the reaction CH3CH2OH* → CH2CH2OH* + H* on Ru(0001) precovered with 1.9 (MeCp) per nm², 1.59 nm² cell | harmonic transition-state theory on r2SCAN+rVV10//rev-vdW-DF2 (remark: the same calculation in rev-vdW-DF2 missed its lab check on clean surfaces' barriers; any barrier to entering the layer is left out) | log10 of the reactive sticking probability at 300 °C, assuming no blocking by the layer: -4.0